{"formula": "Cr3GaTiSe8", "sg": "R3m", "case": "neutral interstitial Se (Se_i), simulation box of 26 atoms", "xc": "DFT-PBEsol", "remark": "doubtful: the moment doesn't fit the electron count, so bands are partly filled on this k-mesh", "density of states within about 0.4 eV of the Fermi level [states/eV per atom]": 0.219, "spin polarisation near the Fermi level [%]": 41.44, "net spin moment of the cell [μB]": 17.56, "largest spin moment on one atom [μB]": 2.773}
{"formula": "In3GaSe3S", "case": "sheet", "xc": "hybrid DFT (HSE06)", "electron affinity [eV]": 4.17}
{"formula": "Ag2TlAsS4(010)", "sg": "I222", "case": "16.9 Å slab", "xc": "DFT (r2SCAN)", "remark": "doubtful: the cells may differ in a second way, such as a distortion that only some of them made, so their differences needn't come from the stated change", "ionization energy [eV]": 5.44}
{"formula": "Ta4FeCo", "sg": "I422", "case": "neutral antisite Ta on the Fe sublattice (Ta_Fe), 24-atom host supercell, chemical potentials taken from the elemental phases", "xc": "MACE-MPA-0 (machine-learned potential)", "formation energy [eV]": 2.28}
{"formula": "Pb2Sn2S3Te", "sg": "P-1", "xc": "DFT (r2SCAN)", "lattice constant a [Å]": 4.266, "lattice constant b [Å]": 7.354, "lattice constant c [Å]": 7.407}
{"formula": "AuCrTe2(10-10)", "sg": "R-3m", "case": "10.3 Å slab", "xc": "DFT (r2SCAN)", "density of states within about 0.2 eV of the Fermi level [states/eV per atom]": 0.204, "spin polarisation near the Fermi level [%]": 68.32, "largest spin moment on one atom [μB]": 3.884}
{"formula": "Li11PbNb4O16", "sg": "P2", "xc": "hybrid DFT (HSE06)", "remark": "doubtful", "calculated widest gap near the Fermi level [eV]": 1.877}
{"formula": "YAgSe2(001)", "sg": "P-42_1m", "case": "4.3 Å slab", "xc": "TASK", "ionization energy [eV]": 6.06}
{"formula": "bismuth manganese trioxide(001)", "sg": "Pnma", "case": "5.4 Å slab", "xc": "PET-OMat-S (machine-learned potential)", "surface energy [J/m2]": 0.47}
{"formula": "Rb2NaMnF6", "sg": "I4/mmm", "case": "Zn dopant on a Mn site (Zn_Mn), 1 of 4 replaced", "xc": "DFT (r2SCAN)", "net spin moment of the cell [μB]": 11, "largest spin moment on one atom [μB]": 3.269}
{"formula": "Y5PtAu4", "sg": "P4/mmm", "case": "(110) surface, 5.0 Å film", "xc": "PET-OMat-S (machine-learned potential)", "surface energy [J/m2]": 0.83}
{"formula": "Fe11Si5", "sg": "Pm-3m", "xc": "hybrid DFT (HSE06)", "density of states within about 0.4 eV of the Fermi level [states/eV per atom]": 0.402, "spin polarisation near the Fermi level [%]": -44.10, "largest spin moment on one atom [μB]": 3.090}
{"formula": "KPbBi(10-10)", "sg": "P6_3mc", "case": "4.0 Å slab", "xc": "hybrid DFT (HSE06)", "electron affinity [eV]": 3.71}
{"formula": "Rb2CaSn2Se4", "sg": "C2/m", "xc": "DFT (r2SCAN)", "mean electron effective mass [m_e]": 0.33}
{"formula": "Li3BrI2", "sg": "Imm2", "xc": "PET-MAD-S 1.6 (machine-learned potential)", "shear modulus (Hill average) [GPa]": 5.91, "Young's modulus (Hill average) [GPa]": 15.92, "Poisson's ratio (Hill average)": 0.347, "longitudinal speed of sound in a polycrystal [km/s]": 2.772, "transverse speed of sound in a polycrystal [km/s]": 1.341, "elastic Debye temperature [K]": 144.6}
{"formula": "Ta3Ir5", "sg": "Pbam", "xc": "DFT (r2SCAN)", "volume [Å³/atom]": 15.5}